Within DFT (r2SCAN), w-GaN:Sc with Sc at 41.7% of cation sites ((0001) film, equibiaxial strain +2%, one SQS realization (Ga28Sc20N48), lowest unconstrained path found for polarization switching in 48 f.u.) (remark: not checked against measurements) is found to have a switching barrier of 58.9 meV per formula unit.

Within r2SCAN on r2SCAN+rVV10 geometries, a C atom (in C5H3F6O2; bonded to H and 2 C) of reacted hexafluoroacetylacetone (enol) (turned into C5H3F6O2 (with H from the slab, on Si)) on H-terminated Si(111) (one H per top-layer Si atom) (surface concentration Γ = 0.87 nm⁻²) (remark: other products may be lower) is found to have a Bader charge of C (ground state) of 0.19 e, a Bader charge of C (with the core hole, counting its charge) of -1.20 e and an adsorbate's gain of Bader electrons with the core hole (which overstates the charge transfer) of 0.11.

the reaction TiCpCl3* + H* → TiCl3* + CpH* on Al-terminated Al3Ti(110) was studied in r2SCAN+rVV10//rev-vdW-DF2 (remark: this method puts whole depositions too far uphill; may include the slab's own magnetism), where its reaction energy (each species adsorbed separately) equals -0.08 eV.

Within PBE0-D3(BJ)//ωB97X-D3(BJ), the gas-phase dissociative ionization e⁻ + ZrCl3(NEt2) → ZrCl3 + NEt2⁺ (rearranged) + 2 e⁻ (remark: not checked against measurements) is found to have a thermochemical threshold energy at 0 K of 8.95 eV.

a vacuum-separated Hf0.5Zr0.5O2 (001) slab containing 6 cation planes and constructed from the non-centrosymmetric orthorhombic structure (space group Pca2_1) (polar direction c, Hf/Zr/Hf/Zr plane sequence, per 26 Å² cell the positive face gains 1 F⁻ and the negative face has as many O replaced with F) was studied in one-shot HSE06 on r2SCAN+rVV10 orbitals and geometries (remark: not checked against measurements; the k-mesh can miss a band edge), where its ionisation energy (polarization's positive face) equals 7.19 eV, its ionisation energy (polarization's negative face) equals 8.11 eV, its electron affinity (polarization's positive face) equals 2.22 eV, its electron affinity (polarization's negative face) equals 3.14 eV and its theoretical band gap (counting any surface states) equals 4.97 eV.

the reaction CH3C* + O* → CH2C* + OH* on the Rh(211) surface was studied in rev-vdW-DF2, where its C-H distance in the transition state (breaking bond) equals 1.45 Å, its H-O distance in the transition state (forming bond) equals 1.19 Å, its magnitude of the transition state's imaginary frequency (rigid slab) equals 1380 cm-1, its net Bader charge on the adsorbate in the transition state equals -0.81 e and its zero-point correction to the forward barrier equals -0.16 eV.

the gas-phase protolysis Rh(acac)3 + HI → Rh(acac)2I + Hacac (Hacac: acetylacetone (enol), acac: acetylacetonate) was studied in PW6B95-D3(BJ)//ωB97X-D3(BJ) (remark: the same calculation in ωB97M-V missed its lab check on activation energies), where its activation enthalpy at 298 K (from separated reactants, singlet path) equals 68.3 kJ/mol.

Within rev-vdW-DF2, Mo(CH3C(O)CC(CH3)O)(acac) adsorbed on Mo(110) (acac: acetylacetonate) is found to have a longest Mo-O bond length within the adsorbate of 2.12 Å, a longest C-O bond length within the adsorbate of 1.43 Å and a Mo-C bond length within the adsorbate of 2.32 Å.

A Be–H defect pair (Be(Si)–H(i)) in 4H-SiC [P63mc] (k-type Si site, M = 1 μB (q = 0), M = 0 μB (q = -1), metastable structure at q = -1) was studied in HISS, where its mass-weighted displacement ΔQ between the charge states (0/-1) equals 1.11 amu^½ Å and its largest displacement of an atom between the charge states (0/-1) equals 0.23 Å.

Within HSE06 on r2SCAN geometries, a Ga atom (neighbours O at 1.81, 1.82, 1.87 and 1.89 Å; nearest metal Ga at 3.02 Å; 5.18 Å from the defect) at an O vacancy holding one H (charge 0; as H on metal; the missing O was bonded to 3 Ga; nearest metals Ga at 1.8 Å, Ga at 1.9 Å, Ga at 2.8 Å, Ga at 2.9 Å and Zn at 3.4 Å) in amorphous Ga-Zn oxide (Ga:Zn = 5:1) (remark: a learned potential made the glass; the structure isn't a minimum in HSE06; this form is never the stable one in HSE06) is found to have a net s spin on the atom (in its PAW sphere) of 0.002 electrons, a net p spin on the atom (in its PAW sphere) of 0.003 electrons and a net d spin on the atom (in its PAW sphere) of 0.001 electrons.

a Si vacancy near the HfO2/Si(001) interface (4-fold Si-coordinated site in Si, 4.6 Å away from interface 1, where the upper Si(001) face meets HfO2) was studied in DFT (r2SCAN) (remark: one site in one model; one charge is only metastable; the defect moves or rebonds away from this site; not converged with the cell's size; the same calculation in HSE06 missed its lab check), where its transition level above valence band of Si (-1/-2) equals 1.02 eV.

Within ωB97M-V//PBE0-D3(BJ), the gas-phase reaction NbCl3 → NbCl2 + Cl (remark: not checked against measurements) is found to have a bond dissociation enthalpy at 298 K of 420.3 kJ/mol, a Gibbs energy of reaction at 298 K and 1 bar of 385 kJ/mol, a Gibbs energy of reaction at 500 K and 1 bar of 360 kJ/mol and a Gibbs energy of reaction at 700 K and 1 bar of 335 kJ/mol.